Computed values

chalcopyrite ZnSnAs2 [I-42d], temperature: 300 | Boltzmann equation in r2SCAN | mean κ_lat at T = 300 K obtained by solving the phonon Boltzmann equation with r2SCAN force constants: 17.33 W/mK | lattice contribution to the thermal conductivity along the least conducting axis at 300 K, calculated by solving the BTE with the r²SCAN functional: 16.96 W/mK | ratio of κL in the most conductive direction to that in the least conductive at 300 K (Boltzmann transport, r²SCAN): 1.06 | mean relative spectral width of the phonon modes at 300 K from Boltzmann transport theory at the r²SCAN level: 1.10 % | proportion of κL due to wave-like phonon tunnelling at 300 K (Boltzmann equation, r2SCAN): 1.30 %; vs observed: thermal conductivity = 7.4 W/(m K) (298 K)
KBaZn4As4 [P4/mmm] | r2SCAN+rVV10 | net spin moment: 0.00 μB/atom
Ag2O3 [Fdd2] | r²SCAN | largest principal value of the r2SCAN BTE lattice thermal conductivity tensor at 300 K: 33.54 W/mK | ratio of polycrystalline to single-crystal lattice thermal conductivity for 50 nm grains at 300 K in r2SCAN: 37 %
tistarite (Ti2O3), (11-20) surface | r²SCAN | work function φ: 3.74 eV; vs observed: Ti2O3 (R-3c): work function = 3.9 eV (single crystal, (10-12) face, UHV cleaved)
K2PtAs [Cmcm] | r²SCAN | cell volume per atom: 27.2 A^3/atom
TaMo2Be2 [P4/mbm], (201) surface | r²SCAN | surface energy: 3.33 J/m²
Sc2Ti2O7 [C2/m] | r²SCAN | cell volume per atom: 13.1 A^3/atom
Ag2BeGeS4 [I-4] | r²SCAN | formation energy: -0.53 eV/atom